Computed values

the aluminum antimonide AlSb (P4₂/mnm) was studied in r²SCAN, where its median energy of optical transitions equals 3.916 eV.
Within WC, LaYAl2O6 (P4/mmm) (1 + 1 superlattice) is found to have a median energy of optical transitions of 8.543 eV.
Ge₄SeSTe₂ (Pm) (m/n superlattice, m = 2, n = 2) was studied in rev-vdW-DF2, where its median energy of optical transitions equals 2.295 eV.
PbSeS (P2/m) (1 + 1 superlattice) was studied in HSE, where its median energy of optical transitions equals 4.527 eV.